Calculated properties

a-HfO2 with a surface OH coverage of 6.7 per nm², reaction acetone → C3H5O* + H* (as an enolate), cell footprint 1.19 nm²; ωB97M-V//r²SCAN+rVV10 (remark: not checked against measurements; one patch of a glass that a learned potential made); ΔE_rxn (separated reactants → adsorbed products, surface annealed): -0.58 eV
bare TiN(100), reaction [C4H9S]* + Ru(cymene)(chd) → [C4H9S]Ru(cymene)* + chd (Ru(cymene)(chd) = (1,3-cyclohexadiene)(p-cymene)ruthenium) at a full inhibitor layer of butanethiol (bound by BuSH → C4H9S* + ½ H2; 5.6 per nm²), 1.78 nm² cell; r²SCAN+rVV10 (remark: not checked against measurements; from a constrained structure, not a true saddle; its electronic state is in doubt; the reference layer relaxed to a lower form); saddle-point energy relative to the isolated reactants: 5.99 eV; activation energy Ea referenced to the adsorbed state: 6.53 eV